Calculated properties

r²SCAN + spin-orbit coupling run on Y₄C₇ [#14] (remark: The undoped crystal's own electrons and holes change the coefficient by 10 μV/K or more up to 10¹⁹ per cm³ at 900 K, and the second set's often at heavier doping and lower temperature too. Those values hang on the gap, and on giving electrons and holes the same relaxation time. r2SCAN usually makes a gap too narrow. HSE06 gives these bands a gap of 1.19 eV) finished: undoped Seebeck coefficient at 600 K in the density-of-states scattering model = 394 μV/K, undoped Seebeck coefficient at 900 K in the density-of-states scattering model = 167 μV/K
HSE06 + spin-orbit coupling run on Zr₂RuPtSb₂ [#122] finished: undoped Seebeck coefficient at 900 K in the density-of-states scattering model = 178 μV/K
r²SCAN + spin-orbit coupling run on SiTe [Cmc21] (remark: The undoped crystal's own electrons and holes change the coefficient by 10 μV/K or more up to 10¹⁸ per cm³ at 600 K and up to 10¹⁹ at 900 K, and the second set's often at heavier doping and lower temperature too. Those values, of which some even have their sign reversed, hang on the gap, and on giving electrons and holes the same relaxation time. r2SCAN usually makes a gap too narrow. HSE06 gives these bands a gap of 0.91 eV) finished: undoped Seebeck coefficient at 300 K in the density-of-states scattering model = -838 μV/K, undoped Seebeck coefficient at 600 K in the density-of-states scattering model = -501 μV/K, undoped Seebeck coefficient at 900 K in the density-of-states scattering model = -351 μV/K
r²SCAN + spin-orbit coupling run on YAgSe₂ [#19] finished: undoped Seebeck coefficient at 900 K in the density-of-states scattering model = 643 μV/K